When the reaction O-H* + Ru(acac)2(CO)2 → O-Ru(acac)(CO)2* + Hacac (Ru(acac)2(CO)2 = bis(acetylacetonato)dicarbonylruthenium) on OH-terminated amorphous SiO2 (4.1 OH nm⁻²) (supercell area 1.45 nm², p_gas = 10 Pa) is calculated with transition-state theory on optB88-vdW//r2SCAN+rVV10 (remark: r2SCAN+rVV10 missed its lab check on sticking probabilities; an approximate top, which may be no true saddle; crowded by its periodic images; one patch of a glass that a learned potential made; the product can fall back, so it assumes a further step that takes 1 s; the saddle may be that of another motion; the slab has a lower form), the base-10 logarithm of the per-site net rate in s⁻¹ at 150 °C, assuming no competing reactions is -4.5, the base-10 logarithm of the per-site net rate in s⁻¹ at 250 °C, assuming no competing reactions is -5.7, the base-10 logarithm of the per-site net rate in s⁻¹ at 350 °C, assuming no competing reactions is -4.7 and the base-10 logarithm of the per-site net rate in s⁻¹ at 450 °C, assuming no competing reactions is -3.9.